Calculated properties

Q: What does RPBE//r2SCAN+rVV10 give for the etch step (*Ge)(*GeH)2GeF + HF(g) + NH3(g) → (*Ge)(*GeH)GeF2 + *GeH2 + NH3(g) (HF breaking the Ge-Ge chain bond, with NH3 as the proton's relay) on Ge(110) with a monolayer of H (one on each outermost Ge atom) (computational cell spanning 1.36 nm² in the surface plane) (remark: r2SCAN+rVV10 missed its lab check on barriers)?
A: The activation energy from the adsorbed state is 2.47 eV, the E(TS) − E(separated reactants) is 1.98 eV and the backward activation energy Ea,b (adsorbed products as reference) is 0.94 eV.

Q: What does r2SCAN+rVV10 give for the reaction Si-O + H2O → Si-OH + H-O of one molecule with one Si-O bond in a-La2Si2O7 (avg. over 3 typical bond sites) (remark: barely checked against measurements; a learned potential made the glass; probably about 0.2 eV too low, to judge by coupled cluster on molecules; the search is unsure in glasses with a metal; at some sites the attacked bond doesn't fully break; a higher saddle may lie on the way; at some sites a higher saddle may lie on the way; at some sites it includes the molecule's move from another atom, where it may react more easily)?
A: The activation energy Ea from the lowest-energy pre-reaction state at the bond is 1.34 eV.